Simulation summary

ordered Mg0.5Zn0.5O [R3m], biaxially strained by +0.8% in the (0001) plane / GGA-PBE / static dielectric constant ε0 8
NiAs-type CrAs [P63/mmc] / WC (remark: doubtful) / average Fermi velocity 3.815 10⁵ m/s